Simulation summary

ordered Ta0.5Nb0.5I3Br [#5] | r2SCAN+D3(BJ) | mixing energy relative to TaI3Br and NbI3Br in the C2/m structure: -2.195 meV per atom